Calculated properties

formula  space group  case  functional  average volume per atom [Å³ per atom]
Co3Pd2Si5  C2/m, No. 12  -  r2SCAN  12.6
BaAuCu2  R-3m  -  PBEsol  22.3
CoNi2Se4  C2/m  +0.5% biaxial strain in the (010) plane  MACE-MPA-0 (machine-learned potential)  16.7
RbCoBiCl6  P312, No. 149  ferromagnetic configuration  PBEsol  30.6